r2SCAN+rVV10 predicts that a shorted capacitor of polar (Pca21) Hf0.5Zr0.5O2 (001) between Ti-ended TiN(111) electrodes (8 cation planes thick, ordered alloy, rock-salt TiN strained to fit the film, abrupt single-domain model, polarization counted from cubic fluorite, with Nb in place of all the outermost cations and 1/2 O added for each outermost cation at its top interface, polarized away from the top interface, planes counted from the interface that the polarization points away from) (remark: not checked against measurements; the film became distorted at an interface) has an average Bader charge of the cations in cation plane 7 of 2.54 e and an average Bader charge of the cations in cation plane 8 of 1.98 e. r2SCAN+rVV10 gives a short-circuited TiN(111)/Al0.67Sc0.33N(0001)/TiN(111) capacitor with a wurtzite film and Ti-terminated electrodes (8 cation planes thick, ordered alloy with zigzag chains of the rarer cation, rock-salt TiN strained to fit the film, single domain, with Mg in place of all the outermost cations at its top interface, polarized toward the top interface, planes counted from the interface that the polarization points away from) (remark: not checked against measurements; the electrode is strained by up to 5.6%; an interface reacted) an average Bader charge of the cations in cation plane 7 of 1.25 e and an average Bader charge of the cations in cation plane 8 of 1.43 e.